DFT results

compound & symmetry & functional & computed VBM–CBM gap [eV] \\
\hline
rhombohedral BiFeO3 & R3c & HSE06 & 3.52 \\
Mg4Pt3AuGa2 & C2 & r2SCAN+SOC & 0.00 \\